Calculated properties

| formula | symmetry | system | functional | mean separation of the defect's sulfur atom from 4 neighbouring zinc atoms [Å] |
|---|---|---|---|---|
| wurtzite ZnO | P63mc, no. 186 | substitutional S on the O site (S_O), C3v-symmetric defect, net charge 0 | HSE06 at r²SCAN's lattice | 2.242 |